{"formula": "Y₂Ti₅AlGe₂", "sg": "I4/mmm", "xc": "DFT-PBE", "magnetic moment [μB per atom]": 0.07}
{"formula": "LaPtAl", "sg": "P4/nmm", "xc": "DFT-r2SCAN", "magnetic moment [μB per atom]": 0.00}